First-principles data

Q: What does HSE06 give for Mg$_4$HfSn$_4$GeF$_{30}$ (space group P1, No. 1)?
A: The calculated band-gap energy (incl. SOC) is 4.95 eV.

Q: What does r2SCAN give for La$_{12}$Nb$_4$O$_{27}$Se (space group P1, No. 1)?
A: The calculated band-gap energy (incl. SOC) is 2.78 eV.